Computed values

Interstitial Mn in alpha-GeSe in Pnma was studied in DD-RSH-CAM (remark: this charge state isn't settled), where its nearest-neighbour distance d_NN of Mn (neighbour: Se), charge +2 equals 2.53 Å, its nearest-neighbour distance d_NN of Mn (neighbour: Se), charge 0 equals 2.49 Å and its nearest-neighbour distance d_NN of Mn (neighbour: Se), charge -1 equals 2.50 Å.